formula & case & method & result \\
\hline
reactant-side complex (gas-phase protolysis, IrCl(CO)$_{3}$ + N$_{2}$H$_{4}$ → Ir(NH$_{2}$NH)(CO)$_{3}$ + HCl) & multiplicity: singlet & ωB97X-D3(BJ) & d(H–Cl) for the bond formed by the reaction 2.45 Å; Mayer bond order of the new H–Cl bond made by the reaction 0.06 \\
the transition state of the gas-phase reaction HfCpCl3 + B(OH)(OSiH3)2 → Hf(OB(OSiH3)2)CpCl2 + HCl & singlet path; second reactant: a molecular model of boron's hydroxyl; surface modeled: silica & ωB97X-D3(BJ) & length of the developing hydrogen–chlorine bond 1.40 Å; BO_Mayer(H–Cl) of the forming bond 0.72 \\
the product complex of the gas-phase silylation ZrCl4 + SiH2Cl2 → Zr(SiHCl2)Cl3 + HCl & singlet & ωB97X-D3(BJ) & d(H–Cl) for the bond formed by the reaction 1.30 Å; Mayer bond order of the new H–Cl bond made by the reaction 0.88 \\